Computed values

Sr2CaRuO6 [P21/c] by HSE06 hybrid DFT → average DOS within approximately ±0.4 eV of the Fermi level 0.017 states/eV per atom, largest local magnetic moment (spin contribution) 1.230 μ_B
A15 Mo₃Pt, substitutional silver impurity at the platinum site, 1 out of 8 by DFT (PBEsol) → average DOS within approximately ±0.4 eV of the Fermi level 0.953 states/eV per atom
B11 TiAu [P4/nmm], substitutional silver impurity at the gold site, doped with 25% silver by HSE06 hybrid DFT → average DOS within approximately ±0.4 eV of the Fermi level 0.398 states/eV per atom
Zr7As4 [P-1], neutral Zr vacancy (site 3 of 8), 44-atom cell by HSE12s → average DOS within approximately ±0.4 eV of the Fermi level 0.526 states/eV per atom
La₉In₃N₂ [P-3m1], neutral interstitial carbon atom, 28-atom simulation cell by HISS → average DOS within approximately ±0.4 eV of the Fermi level 0.440 states/eV per atom
ScV₂Ga₄ [I4/mmm], neutral scandium antisite on the vanadium site, 28-atom simulation cell by r2SCAN meta-GGA (remark: doubtful: the cells may be in different spin or electronic states, so their differences needn't come from the stated change) → average DOS within approximately ±0.4 eV of the Fermi level 0.411 states/eV per atom, near-EF spin polarization -6.17 %, net μ_spin per cell 1.436 μ_B, largest local magnetic moment (spin contribution) 1.710 μ_B
ScMn2C2 [Fddd] by DFT-LDA → average DOS within approximately ±0.4 eV of the Fermi level 0.723 states/eV per atom
TiNb₁₀ [C2/m], substitutional molybdenum impurity at the niobium site (site 1 of 5), 1 out of 30 by HSEsol → average DOS within approximately ±0.4 eV of the Fermi level 1.160 states/eV per atom